Simulation summary

At the PBEsol on r2SCAN+rVV10 geometries level, a shorted parallel-plate capacitor made of (0001)-oriented WZ Al0.67Sc0.33N and (111)-oriented, silicon-terminated NiSi2 electrodes (8 cation planes thick, ordered alloy with zigzag chains of the rarer cation, fluorite-type NiSi2 strained to fit the film, abrupt single-domain model) (remark: the same calculation in HSE06 missed its lab check) shows a Schottky barrier for electrons ΦBn (P away from the contact) of 0.94 eV, an electron Schottky barrier height with polarization pointing toward the interface of 1.03 eV, a Schottky barrier for holes ΦBp (P away from the contact) of 1.87 eV and a hole Schottky barrier height with polarization pointing toward the interface of 1.78 eV.
According to r²SCAN, an O atom (bonded to 2 In and 1 Ga; to 3 In and 1 Ga without the defect; 2.32 Å from the defect) at an O vacancy (charge +2; the missing O was bonded to 1 In and 2 Ga; nearest metals Ga at 2.0 Å, Ga at 2.1 Å, In at 2.2 Å, Ga at 3.2 Å and In at 3.2 Å) in amorphous In-Ga oxide (In:Ga = 3:1) (remark: such values missed their lab check; a learned potential made the glass; the sign means little, as η is near 1) has a C_Q (e²qQ/h) of ¹⁷O of 4.17 MHz and an electric field gradient asymmetry parameter of 0.90.
According to HSE06 on r2SCAN+rVV10 geometries, RP-structured Ca2ZrO4 ((001) film, ε_biaxial = 0%, SG Pbca) (remark: not checked against measurements) has a calculated VBM–CBM gap of 5.60 eV.
At the DLPNO-CCSD(T)/CBS//B3LYP-D4 plus ωB97M-V/SMD solvation level, Si(SiH3)(OH)2-H + F⁻ (aqueous Si-H cleavage, Si cluster model) (microsolvated by 3 extra waters, 1 mol/L etchant, associative route) (remark: this method missed its lab check; the change with temperature is unreliable) shows a log10(k_Eyring/s⁻¹) per bond at 80 °C with 1 mol/L etchant of -0.5.